the reaction CH3OH* → CH2OH* + H* on Si-terminated hexagonal MoSi2(10-11)
functional: harmonic transition-state theory on optB88-vdW//rev-vdW-DF2
remark: the same calculation in rev-vdW-DF2 missed its lab check on barriers
decadic logarithm of the forward rate coefficient in s⁻¹ at 200 °C: -2.4
decadic logarithm of the forward rate coefficient in s⁻¹ at 300 °C: 0.1
decadic logarithm of the forward rate coefficient in s⁻¹ at 400 °C: 1.8
log10 of the reactive sticking coefficient at 300 °C: -11.3